Calculated properties

formula & symmetry & system & theory & remark & result \\
\hline
wurtzite AlN in which Zn replaces 18.8% of the cations and 6.25% of the N sites are left vacant for charge compensation & - & 0 GPa, Al₃₉Zn₉N₄₅ quasirandom supercell, single configuration & r²SCAN+rVV10 & - & longitudinal acoustic velocity along c (open circuit) 9.49 km/s \\
indium–lutetium neutral-atom pair in isolation & - & lowest-energy electronic solution found, head-on encounter, energy as E_CM & scalar-relativistic r²SCAN & not checked against measurements & closest-approach distance at 1000 eV 0.727 Å; closest-approach distance at 3000 eV 0.536 Å \\
antipolar orthorhombic (Pbca) ZrO2 with Ge on 12.5% of the cation sites, with the dopants clustered on neighbouring sites & - & Zr₂₈Ge₄O₆₄ supercell, zero stress & r²SCAN+rVV10 & - & ECN of Ge 5.4; average bond length l_av of Ge 1.912 Å; ECN of Zr 6.7; average bond length l_av of Zr 2.142 Å; ECN of O 3.2; average bond length l_av of O 2.101 Å \\
V_OH defect (one H inside an O vacancy) in a-In-Ga-Zn-O with In:Ga:Zn = 2:1:2 & - & 0 charge state, H–Ga and H–Zn bond lengths 1.61 and 1.86 Å, shortest H···O distance 2.65 Å & r2SCAN meta-GGA & a learned potential made the glass & Q_B(H) -0.45 e \\
magnesium monoxide & Fm-3m, cubic & Co in an interstitial position (Coᵢ) & DD-RSH-CAM & a lower state may be missing; less sure for a partly filled d or f shell; the host's gap may be too wide; this method missed its lab check & (3+/2+) triple donor level above the valence band 1.48 eV; (3+/2+) triple donor level below the conduction band 7.05 eV; (2+/1+) double donor level above the valence band 4.98 eV; (2+/1+) double donor level below the conduction band 3.55 eV; (1+/0) donor level above the valence band 7.42 eV; (1+/0) donor level below the conduction band 1.11 eV \\
SiF-Si + HF₂⁻ reaction in water (Si–Si cleavage below the dimer, H-capped Si9 cluster of Si(100)) & - & explicit solvation by 3 further H2O, 1 mol dm⁻³ etchant, by an associative mechanism & LC-ωPBE-D3(BJ)/SMD//B3LYP-D4 & this method missed its lab check; rough, as its top isn't a saddle; B3LYP-D4 and ωB97M-V disagree, so the saddle may be misplaced & Gibbs free energy of activation ΔG‡ at 25 °C for the greatest climb from the reactants or any previously reached minimum 101.9 kJ mol⁻¹; lg(k/s⁻¹) per bond from Eyring theory at 25 °C and c(etchant) = 1 mol/L -5.1 \\
gaseous MnCl(CO)3 & - & name: tricarbonylchloromanganese & r²SCAN-D4//ωB97X-D3(BJ) & not checked against measurements & adiabatic ionization energy (AIE) 8.36 eV; electron affinity at the fixed neutral geometry 1.89 eV; EA (adiabatic) 2.29 eV \\
Ruddlesden-Popper-type Sr₃Ti₂O₇ with barium substituting for 1 of the strontium atoms in 2 formula units & - & stress-free, space group Cmmm, the ideal Ruddlesden-Popper cell's axes a ≤ b, single domain at 0 K and fixed strain & r²SCAN+rVV10 with PBEsol's Born charges and ε∞ & this method missed its lab check & avg. static dielectric constant κ 135; static relative permittivity along the a axis 188; static dielectric constant along b 188; total (ionic + electronic) dielectric constant in the c direction 28.9 \\
amorphous Ta2O5 & - & one He atom, at one cell's bottleneck, in a ring of 6 Ta and 6 O atoms, centred 1.83 Å from the nearest atom of the undisturbed glass, closest contact He to O 2.04 Å, at the transition state & r²SCAN+rVV10 & a learned potential made the glass & Bader effective charge of helium -0.03 e; maximum atomic displacement of the glass 0.27 Å; E_strain (glass) 0.23 eV \\
trisilylamine adsorbed on bare θ-TaN(0001), ending in Ta & - & undissociated, 1.12 molecules/nm² & r²SCAN+rVV10 & the surface is metastable, as it has a lower form; at best metastable, as a reacted form is lower in r2SCAN+rVV10 & E_def,surf 0.12 eV; molecular deformation energy on adsorption 4.66 eV; interaction term of the adsorption energy, with adsorbate and surface in their deformed geometries -12.74 eV; ΔE_c,nl on adsorption (nonlocal dispersion term) -0.79 eV \\
molybdenum & Im-3m, cubic & aluminum impurity atom on the (110) facet, (5 4 -1) vicinal without reconstruction, 11.5 Å wide terraces separated by steps running along [1-11], Al–Al spacing 8.1 Å parallel to the steps, with respect to Al replacing an outermost-layer Mo atom midway between steps & RPBE on rescaled PBEsol geometries & not checked against measurements & relative energy of the solute on a step-edge Mo lattice site -0.05 eV; substitutional site energy at a surface-layer Mo position at the step bottom 0.60 eV; site energy of the solute adsorbed at the step, with a bulk reservoir for the extra molybdenum atom 0.29 eV; terrace adatom site energy E_site (bulk reference for the extra host Mo atom) 1.11 eV \\
bare Ru(0001) & - & reaction [C4H9S]* + MoO2Cl2 → Cl* + [C4H9S]MoO2Cl* at a full inhibitor layer of butanethiol (bound by BuSH → C4H9S* + ½ H2; 5.7 per nm²), 1.57 nm² cell & rev-vdW-DF2//r²SCAN+rVV10 & not checked against measurements; from a constrained structure, not a true saddle; the top may be a constrained point on the way into the layer & apparent barrier (transition state vs. separated reactants) 2.23 eV \\
CsCl-type RuSi & Pm-3m & - & LAK & not checked against measurements & spin-summed Fermi surface area 17.6 Å⁻²; v_F (Fermi-surface average) 12.1 ×10⁵ m/s; electronic density of states at the Fermi energy, N(E_F) 0.115 states/(eV atom) \\
amorphous InGaZnO₄ cooled from the melt at 3 K/ps & - & O atom (bonded to 2 In and 1 Zn; 2.96 Å from the defect) at an O vacancy (charge +2; the missing O was bonded to 1 In and 2 Ga; nearest metals Ga at 2.4 Å, Zn at 2.7 Å, Ga at 2.7 Å, In at 2.8 Å and Zn at 2.8 Å) & LAK on r²SCAN geometries & such values missed their lab check; a learned potential made the glass & ¹⁷O QCC (C_Q) 5.46 MHz \\
Al₃Lu & Pm-3m, cubic & 0.2 at% Al above stoichiometry & r²SCAN + transition-state theory with r²SCAN vibrations & this method missed its lab check on diffusion in compounds; a lower path may exist & activation energy for net-transport (not tracer) diffusion of Al at 300 °C 1.71 eV; lg D of Al at 100 °C, mass-transport diffusivity rather than tracer diffusivity, D in cm² s⁻¹ -24.3; lg D of Al at 300 °C, mass-transport diffusivity rather than tracer diffusivity, D in cm² s⁻¹ -16.2; lg D of Al at 400 °C, mass-transport diffusivity rather than tracer diffusivity, D in cm² s⁻¹ -14.0; frequency factor D_0 for net Al transport (not the tracer value) 0.07 cm²/s; V_a of D_Al (net-transport diffusivity, not tracer) 0.33 atomic volumes \\
charge-compensated Ga-doped tetragonal Hf₀.₅Zr₀.₅O₂ (P42/nmc) with Ga on 6.25% of cation sites and vacancies on 1.56% of O sites & - & 0 GPa, Hf₁₅Zr₁₅Ga₂O₆₃ quasirandom supercell, single configuration & r²SCAN+rVV10 & - & V per cation 33.07 Å3 \\
single Pd atom on a pristine graphene monolayer without a substrate & - & - & HSE06+rVV10 on r²SCAN+rVV10 geometries & the same calculation in r2SCAN+rVV10 missed its lab check & E_sheet + E_free atom − E_sheet+atom at the most stable site 1.19 eV; E_TS (through-sheet penetration, free atom = 0) 10.14 eV \\
reaction Ni(tmeda)Cl* → NiCl* + tmeda* on Ni-terminated δ-Ni2Si(100) (axes b < a < c) & - & tmeda: tetramethylethylenediamine & rev-vdW-DF2 & this method puts whole depositions too far uphill & ΔE_rxn (species adsorbed separately) -0.50 eV \\
amorphous oxide with a metal composition of In:Ga:Zn = 1:1:2 & - & O atom (neighbours Zn at 1.98 Å (which has 3 O), In at 2.08 Å (6 O), In at 2.16 Å (6 O); 3.37 Å from the defect) at an O vacancy (charge 0; the missing O was bonded to 1 In and 2 Zn; nearest metals In at 1.8 Å, Zn at 1.8 Å, Zn at 2.2 Å, Zn at 2.8 Å and In at 3.4 Å) & r²SCAN with half a core hole & such values missed their lab check; a learned potential made the glass & shift in the O K-edge absorption threshold with respect to the same atom without the defect -0.76 eV; O K-edge XAS spectral centroid relative to that of the same atom in the absence of the defect -0.07 eV \\
4H-SiC & P63mc & vacancy of C next to interstitial H, 4H polytype, charge +3, on the C site with 4 Si at 1.89 Å & r2SCAN meta-GGA & such values missed their lab check; the frozen core may make Si's shifts 10 to 20% too large & Si 2p XPS binding energy shift from the pristine host (initial-state approximation, one atom 1.9 Å away from the defect center) 1.70 eV; initial-state contribution to the Si 2p XPS binding-energy shift from the pristine crystal, averaged over 2 atoms 2.2 Å from the defect centre 1.93 eV; Si 2p XPS binding energy shift from the pristine host (initial-state approximation, one atom 2.4 Å away from the defect center) 1.99 eV; Si 2p XPS binding energy shift from the pristine host (initial-state approximation, one atom 3.1 Å away from the defect center) 1.29 eV \\
the reaction (EtCp)* → cyclo[C(CHCH3)CHCHCHCH]* + H* on Co(0001) & - & - & RPBE//rev-vdW-DF2 & - & energy barrier for the surface reaction from the adsorbed initial state 0.73 eV \\
wet-etch step in which aqueous H₃PO₄ breaks the Al-N bond of [Al(OH)₃-NH₂]⁻ (model cluster for AlN at high pH) & - & 3 additional explicit H₂O, etchant at 1 mol L⁻¹, path starting with binding of the new group at the metal center & LC-ωPBE-D3(BJ)/SMD//B3LYP-D4 & this method missed its lab check; the metal has fewer neighbors than in many solids, so may react far more easily than its film; the metal may hold too few waters; ωB97M-V's barriers on metals are below measured ones & Gibbs free energy of activation ΔG‡ at 25 °C for the greatest climb from the reactants or any previously reached minimum 25.3 kJ mol⁻¹; lg(k/s⁻¹) per bond from Eyring theory at 25 °C and c(etchant) = 1 mol/L 8.4 \\
individual Cu ad-atom on Cu(111) whose topmost layer has one in four atoms replaced by In & - & - & r²SCAN+rVV10 & this method missed its lab check on metal adatoms; the added element's arrangement is assumed & ΔE_ads from the free atom (negative = exothermic) -3.348 eV \\
single Sc adatom on suspended graphene containing a triple vacancy & - & - & rev-vdW-DF2 on r²SCAN+rVV10 geometries & the same calculation in r2SCAN+rVV10 missed its lab check & E_sheet + E_free atom − E_sheet+atom at the most stable site 6.97 eV; E_TS (through-sheet penetration, free atom = 0) -6.85 eV; energy change from an adatom on the pristine sheet to the most stable site -5.42 eV; transition-state energy for passing through the sheet, relative to an adatom on the pristine sheet -5.31 eV \\
amorphous oxide with a metal composition of In:Ga:Zn = 1:2:1 & - & O atom (of a hydroxyl; neighbours Ga at 2.07 Å (which has 5 O), In at 2.23 Å (6 O), In at 2.25 Å (5 O); H at 0.978 Å; 0.98 Å from the defect) at interstitial H (charge +1; as a hydroxyl; nearest metals Ga at 2.5 Å, In at 2.7 Å, Zn at 2.7 Å, In at 2.9 Å and Ga at 2.9 Å), 1 eV smearing, energy calibration from the experimental ZnO peak position & r²SCAN with half a core hole & such values missed their lab check; a learned potential made the glass & O K-edge onset energy (σ = 0.25 Mb) 533.60 eV; intensity-weighted mean energy of the O K-edge absorption (528–548 eV) 540.42 eV; energy of the 1st of 3 peaks in the oxygen K-edge X-ray absorption spectrum 538.8 eV; absorption peak position E_peak at the O K edge (peak 2 of 3) 541.8 eV; O K-edge XANES peak position (peak 3 of 3) 545.6 eV \\
SiCl adsorbed on the Si-terminated CoSi₂(111) surface precovered with 16.1 Si atoms/nm² & - & slab cell with a surface area of 1.12 nm² & r²SCAN+rVV10//rev-vdW-DF2 & the same calculation in rev-vdW-DF2 missed its lab check on clean surfaces & ΔE_f (vs. SiH₄(g), HCl(g), H₂(g)) -1.00 eV; change in adsorption energy relative to the clean surface (positive = weaker binding) 0.79 eV \\
wurtzite-type GaN doped with magnesium on 8.33% of the cation sites and oxygen on 8.33% of the anion sites & - & 0 GPa, Ga₄₄Mg₄N₄₄O₄ quasirandom supercell, single configuration & r²SCAN+rVV10 & this method missed its lab check & optical dielectric constant normal to the c-axis 5.19; ε∞ (E ∥ c) 5.33 \\
amorphous oxide with a metal composition of In:Ga:Zn = 4:1:1 & - & nearest metal to an H on metal at an O vacancy holding one H (charge -1; with two electrons trapped on metals) & LAK on r²SCAN geometries & such values missed their lab check, which had only other elements; a learned potential made the glass; most sites may ionize in a larger cell; some sites include a lasting rearrangement of the glass; most sites are probably less stable than at charge +1 & site-averaged magnitude of C_Q for ¹¹⁵In (4 sites with In in that position) 228 MHz; minimum magnitude of the ¹¹⁵In quadrupolar coupling constant C_Q over 4 In sites 115 MHz; max. absolute ¹¹⁵In QCC (C_Q, 4 In sites) 382 MHz; site-to-site variation in the absolute ¹¹⁵In quadrupole coupling constant C_Q (1σ, 4 indium sites) 116 MHz \\
CH₂CCH₂ adsorbed at the Si-terminated (011) face of MnP-structured RhSi, with axes b < a < c & - & - & detailed balance with unit sticking on rev-vdW-DF2 & this method missed its lab check on binding energies & common logarithm of the desorption rate coefficient k_des in s⁻¹ at 200 °C -0.6; common logarithm of the desorption rate coefficient k_des in s⁻¹ at 300 °C 2.6; common logarithm of the desorption rate coefficient k_des in s⁻¹ at 400 °C 4.9 \\
production of OH⁻ plus Os(OH)₂ by dissociative attachment of a free electron to vapor-phase Os(OH)₃ & - & - & ωB97M-V//ωB97X-D3(BJ) & not checked against measurements; includes a large, rough spin-orbit shift; a ground state's spin is unsure & thermodynamic threshold energy at 0 K 1.70 eV \\
monoclinic hafnium dioxide & P2₁/c, monoclinic & Te-on-O substitution (Te(O)), charge 0, on the O site with 3 Hf at 2.04 to 2.14 Å, atom: O with 4 Hf at 2.03 to 2.27 Å, 4.4 Å from the defect & r²SCAN ΔSCF & such values missed their lab check & O 1s core-level shift relative to the same site in the perfect crystal 0.40 eV; O 1s core-level shift with respect to the site-averaged pristine bulk value 0.64 eV; initial-state term of ΔE_B(O 1s) (defective minus perfect crystal, same site) 0.37 eV; screening contribution to the O 1s binding-energy shift with respect to the corresponding site in the pristine crystal 0.03 eV \\
aqueous [Hg(C5H7O2)(H2O)2]⁺ & - & T-shaped, singlet, ligand bound by 1 C; ligand, in any protonation state: acetylacetonate & B3LYP-D4/C-PCM with 12 explicit outer waters & - & avg. d(Hg–C_ligand) 2.125 Å; average Hg–OH₂ bond length 2.406 Å; no. of H-bonds donated to outer H₂O 3; number of solute–outer water hydrogen bonds with the solute as acceptor 4 \\